First-principles data

With rev-vdW-DF2, we obtain for the band of the wag of NH2 bonded to Hf and Si (the 3rd highest in wavenumber of 3 such; one mode per cell) at the reacting site after the step N-HfCl3* + N2H4 → N-HfCl2(NHNH2)* + HCl (earlier: HfCl4 binds at N-H and loses Cl as HCl) on NH₂/NH-terminated β-Si₃N₄(0001) (6.0 NH₂ nm⁻², 6.0 NH nm⁻²) (cell covering 1.5 square nanometres) (remark: not checked against measurements; the product may have lower forms; less sure, as it couples to atoms that were held) an integrated IR absorption intensity per cell, polarised along the surface normal of 3.2 km/mol. Calculations on the m-ZrO₂(1̄11)-supported Ir_3 cluster (bare support) (most favorable adsorption geometry found, cluster unreacted with the surface) with r2SCAN+rVV10 (remark: this method missed its lab check; rests on an intact structure that is metastable against reacting with the surface) yield an energy gain per atom on clustering of isolated adatoms (positive if clustering is favorable) of 1.60 eV, a detachment energy of one atom to an isolated adatom of 2.56 eV, an energy per atom relative to the bulk metal of 2.87 eV and an average binding energy per atom of the supported cluster, free-atom reference (positive = bound) of 4.71 eV. With r2SCAN on HSE06 geometries, we obtain for B_Si-Cl_C in 4H-SiC in P6₃mc (4H polytype, charge +1, spin 1/2, on the hexagonal site of C and the quasi-cubic site of Si, about C1 symmetry, nucleus: Si with 3 C at 1.83 Å, 1 Cl at 2.48 Å and 3 Si at 2.64 Å, with the most spin) a site spin magnetisation (Voronoi-cell integration) of 0.320 electrons. With LAK on r2SCAN geometries, we obtain for an In atom (bonded to 6 O at 2.06 to 2.40 Å) in amorphous In-Zn-O with In:Zn = 2:1 (defect-free quenched configuration #5) (remark: such values missed their lab check, which had only other elements; a learned potential made the glass; the sign means little, as η is near 1) a ¹¹⁵In quadrupolar coupling constant C_Q of 228 MHz. With PBEsol on HSE06 geometries, we obtain for a Beᵢ center in diamond cubic Si in Fd3̄m (charge +1, spin 1/2, about D3d symmetry, nucleus: Si with 4 Si at 2.35 to 2.36 Å, 3.56 Å from the atom with the most spin, mean of 6 alike) (remark: the isotropic part lacks core polarization) a ²⁹Si a_iso of -23.7 MHz and an anisotropic ²⁹Si hyperfine constant b (A∥ = a + 2b) of -1.39 MHz. Calculations on CoH(PF₃)₄* + H* → Co(PF₃)₄* + H₂* on CoSi₂(111) (Si termination, precovered with 8.1 H per nm²) (1.49 nm² of surface per periodic cell) with RPBE//rev-vdW-DF2 (remark: the layer has a lower arrangement that the search missed; the clean surface's cell may differ in width; the clean surface's value is doubtful; further bonds break past the saddle) yield a ΔΔE_TS (covered − clean, each vs. gas phase) of -0.38 eV. With r2SCAN+rVV10, we obtain for Mg_3 cluster on TiN(111) with F at 100% of the next-layer N sites (lowest-energy 3D or upright configuration) (remark: an idealized termination) a shortest Mg-Mg internuclear distance in the cluster of 2.90 Å, a shortest interatomic distance to F in the surface of 2.03 Å, a cluster-projected net spin moment, Hirshfeld scheme of 0.0 μB and an adhesion energy relative to the free cluster frozen in its supported geometry (positive = bound) of 1.76 eV. With PBEsol on r2SCAN+rVV10 geometries, we obtain for a freestanding rutile-type TiO₂ (P42/mnm) nanosheet with (001) faces and a thickness of 10 cation layers (2×2 surface cell, 84 Å², top and bottom faces each with 2 substitutions of 2 Cl for one O) (remark: not checked against measurements) a surface energy (mean of both faces, relative to the crystal and free HCl and H2O at 0 K) of 0.73 J/m², an E(products) − E(reactants) per O replaced by 2 Cl when the clean slab reacts with HCl and liberates H₂O of -1.519 eV and an unsigned vacuum potential jump ΔV_vac between opposite faces of 0.01 eV.